Simulation summary

crystal & symmetry & system & method & remark & result \\
\hline
SiO2 on Si(001) under 1.5% biaxial compression & - & Si atom (bonded to 3 Si at 2.34 to 2.40 Å; 3.5 Å from the defect's centre; 7.6 Å into the Si from the interface) at a Si vacancy (charge -1; spin moment 1 μB; 7.7 Å into the Si from the interface) in a stack & PBEsol ΔSCF on HSE06 geometries & atoms' shifts narrowly missed their lab check; one small model of the interface; the mean of any spin-split line; the frozen core made Si's shifts 12% too large in test molecules; not converged with the cell's size & core-level Si 2p binding-energy shift (relative to the same atom without the defect) -0.65 eV \\
β-Ga2O3 & C2/m & In on Ga's site next to Si on Ga's site, charge +1, on the Ga site with 6 O at 1.94 to 2.07 Å and the Ga site with 4 O at 1.84 to 1.87 Å, atom: Si with 4 O at 1.64 to 1.66 Å, part of the defect & HSE06 ΔSCF on r2SCAN geometries & such values missed their lab check; the frozen core may make Si's shifts 10 to 20% too large & core-level Si 2p binding-energy shift (relative to Si on Ga's site at charge +1) 0.00 eV \\